Simulation summary

| Crystal | Symmetry | Functional | V_zz at the Pt nucleus [×10²¹ V/m²] | Platinum electric field gradient (EFG) asymmetry parameter |
|---|---|---|---|---|
| Mg1 Pt1 Y1 | Pnma, #62 | r2SCAN meta-GGA | -15.5 | 0.97 |